compound  space group  system  functional  mean distance from Pb to its 3 nearest neighbours [Å]  mean distance from Sr to its 3 nearest neighbours [Å]
SrPbBiTaO$_{6}$  Cm  (1,1) superlattice  GGA-PBEsol  2.275  2.574